Simulation summary

compound  symmetry  theory  remark  net spin moment [μB per atom]  expt.
Th3SiN  Cmcm  r2SCAN meta-GGA  -  0.00  -
CsUNbO6  P21/c  r²SCAN+U  -  0.00  -
KMnCrSe2  I-4m2  HSE06 hybrid DFT  -  0.00  -
ReF4  P2/c  r2SCAN meta-GGA  -  0.00  -
BaBi3Fe4O12  Pm  r²SCAN+U  -  0.00  -
Rb4Cr3Cl10  C2  r²SCAN+U+rVV10  the magnetic order is undecided  0.24  -
LaCo12B6  R-3m  r2SCAN meta-GGA  -  0.50  saturation moment per atom = 0.285 μB (5 K, at 5 T)
Tl4BaSnTe4  P2/m  r²SCAN+rVV10  -  0.00  -